Calculated properties

* Ba6Mo5O20(BO3) [P-1]: r²SCANh calculated band gap 2.44 eV
* cadmium pyroborate [P-1]: r2SCAN B<sub>0</sub> 110 GPa
* (100)-oriented Au<sub>4</sub>CuTa<sub>5</sub> surface [Cmmm]: PBEsol workfunction 4.98 eV
* La4Cu3Si3HI [P3m1]: r2SCAN E<sub>form</sub> -0.79 eV atom⁻¹
* CuIr [P-3m1]: r2SCAN E<sub>form</sub> 0.04 eV atom⁻¹
* Ag<sub>3</sub>AsSe<sub>4</sub> [Pmn2<sub>1</sub>]: r²SCAN+rVV10 calculated band gap 0.31 eV
* (10-12)-oriented Fe<sub>2</sub>Ge<sub>3</sub>Mn<sub>3</sub> surface [P6<sub>3</sub>/mcm]: r2SCAN surface energy σ 1.31 J m-2
* Al<sub>4</sub>C<sub>4</sub>Th [I4/m]: HSE06 calculated lowest direct bandgap 0.83 eV, bandgap calculated with spin–orbit coupling (SOC) 0.36 eV
* Fe2CoNiAs8 [P-1]: r2SCAN density 7.36 g/cm³, formation energy ΔE<sub>cp</sub> relative to the most competing phases 14 meV atom⁻¹, energy of cohesion 3.68 eV atom⁻¹, DOS at E<sub>F</sub> 0.19 per eV per atom
* BaLaYSiO3N2 [Fmmm]: r2SCAN E<sub>form</sub> -2.61 eV atom⁻¹
* magnesium sesquicarbide [C2/m]: r2SCAN vertical energy gap from the conduction band edge to the next band up 0.63 eV, closest approach in energy of the top valence band to the next lower band around the VBM 0.39 eV, hole effective mass in the lightest direction 0.59 m₀, hole effective mass in the heaviest direction 4.14 m₀, magnitude of the exchange splitting of the valence band edge 0.00 eV, separation ΔE between the top valence band and the next lower band at the hole band edge 0.94 eV
* Cs3Bi5O9 [P31m], (10-10) surface: r²SCAN+rVV10 surface energy σ 0.40 J m-2
* CuLiLu<sub>2</sub>Se<sub>4</sub> [Pm]: HSE06 calculated band gap 2.32 eV
* Cu<sub>16</sub>Gd<sub>7</sub>O<sub>32</sub>Ta [P2]: r²SCAN+U shear modulus 69 GPa, tensile modulus 183 GPa
* N<sub>35</sub>Si<sub>14</sub>Ta<sub>8</sub>TlW<sub>6</sub> [P-6]: r2SCAN surface area fraction of the dominant form on the equilibrium crystal shape 95 %, particle flatness (Wulff model) 32.68, particle elongation (Gibbs–Wulff construction) 1, equilibrium crystal shape (ECS) sphericity Ψ 0.22
* Nd<sub>4</sub>O<sub>7</sub>S<sub>3</sub>Si<sub>2</sub> [I4<sub>1</sub>/amd], face: (0 0 1): a learned potential, on slabs that it relaxed and DFT didn't Wulff-averaged surface energy from slabs optimized by a machine learning interatomic potential without DFT relaxation 1.23 J m-2, Wulff area fraction of the main facet family from slabs relaxed with a machine-learning potential but not with DFT 42 %, equilibrium crystal shape (ECS) flatness (slabs relaxed by ML potential, not DFT) 1.38, elongation of the Wulff construction from slabs optimized with a machine learning interatomic potential but not with DFT 1, sphericity Ψ of the Wulff construction from slabs optimized with a machine-learned interatomic potential and not with DFT 0.93, Wulff area fraction of {001} from slabs relaxed with a machine-learned potential and not with DFT 27 %
* Mg<sub>2</sub>P<sub>2</sub>SnTe [I-4m2]: HSE06 calculated band gap 1.51 eV
* Hg<sub>3</sub>N<sub>7</sub>Nb<sub>3</sub>Ta<sub>12</sub> [P-31m]: r2SCAN B<sub>0</sub> 237 GPa
* K6W2O9 [Fm-3m]: r2SCAN B<sub>0</sub> 18 GPa
* aluminum monotelluride [P6<sub>3</sub>/mmc]: DD-RSH-CAM with spin-orbit coupling calculated lowest direct band-to-band transition energy minus band gap in DD-RSH-CAM 0.93 eV
* ScSi [Pnma]: r2SCAN B<sub>0</sub> 107 GPa
* Y8Al3N6 [P-3m1]: r2SCAN B<sub>0</sub> 126 GPa
* Li2BiNbO6 [R3]: r²SCANh calculated lowest direct bandgap 3.05 eV, density 6.29 g/cm³, formation energy ΔE<sub>cp</sub> relative to the most competing phases 47 meV atom⁻¹
* (011)-oriented CuGe<sub>8</sub>Rh<sub>7</sub> surface [Pm]: r2SCAN non-dissociative H<sub>2</sub> adsorption energy with the r2SCAN functional -0.12 eV
* (01-13)-oriented As<sub>2</sub>Cu<sub>2</sub>Hf surface [P-3m1]: r2SCAN workfunction 4.52 eV
* CsGe<sub>3</sub>Ni<sub>4</sub> [P4/mmm]: r²SCAN+rVV10 shear modulus 27 GPa, tensile modulus 71 GPa
* Cd<sub>4</sub>Ni [Im-3m]: r2SCAN V/N 21.8 Å³/atom
* InPO4 [I41/amd]: r²SCAN+rVV10 density 5.33 g/cm³, formation energy ΔE<sub>cp</sub> relative to the most competing phases 27 meV atom⁻¹, energy of cohesion 5.18 eV atom⁻¹; vs measured: InPO4 (Cmcm): density = 4.9 g/cm³
* AlB<sub>6</sub>Fe<sub>7</sub> [P-1]: r2SCAN V/N 8.8 Å³/atom
* CoF<sub>12</sub>LiMg<sub>4</sub> [P2<sub>1</sub>2<sub>1</sub>2]: r2SCAN density 3.34 g/cm³, energy of cohesion 4.70 eV atom⁻¹
* MoGaAl [Amm2]: r2SCAN density 7.10 g/cm³, formation energy ΔE<sub>cp</sub> relative to the most competing phases 6 meV atom⁻¹, energy of cohesion 4.29 eV atom⁻¹, DOS at E<sub>F</sub> 0.22 per eV per atom
* (100)-oriented O<sub>5</sub>TaV surface [P2<sub>1</sub>/c]: r²SCAN+U+rVV10 surface energy σ 0.82 J m-2